alpha-quartz silica in P3_221, Al_Si-As_Si, most favourable atomic arrangement for each defect charge by r2SCAN (remark: not checked against measurements) => algebraically smallest eigenvalue of Pij, the elastic dipole tensor, in the 0 charge state (positive if the crystal expands) -0.9 eV, intermediate eigenvalue of the elastic dipole tensor in charge state 0 (positive for lattice expansion) 1.5 eV, largest principal value of the elastic dipole tensor in charge state 0 (positive for lattice expansion) 3.0 eV